RPBE on r2SCAN geometries predicts that Ag dissolved in TaN (No. 187) (element-rich limits at μ_i = μ_i(pure element) or where a vacancy formation energy reaches zero, other compounds neglected) (remark: the same calculation in r2SCAN missed its lab check) has an activation energy for Ta-vacancy-mediated diffusion at equilibrium under Ta-rich conditions, referenced to the most stable site of 5.42 eV and a Q (V_Ta mechanism, equilibrium, N-rich, from the most stable site) of 3.53 eV.